| formula | theory | Bi-O distance to the leaving ligand in the reactant [Å] | total Wiberg-Mayer bond order to the leaving ligand | relaxed force constant of the bond that breaks [N/m] | Bader charge on the leaving ligand in the reactant [e] | electronic dissociation energy to unrelaxed fragments [kJ/mol] |
|---|---|---|---|---|---|---|
| the gas-phase reaction BiMe2(OMe) → BiMe2 + OMe | PBE0-D3(BJ) | 2.079 | 0.73 | 253 | -0.61 | 263 |
| gas-phase reaction BiMe2(OtBu) → BiMe2 + OtBu | PBE0-D3(BJ) | 2.089 | 0.72 | 244 | -0.61 | 268 |
| gas-phase reaction BiCl2(OSiMe3) → BiCl2 + OSiMe3 | PBE0-D3(BJ) | 2.010 | 0.80 | 318 | -0.58 | 345 |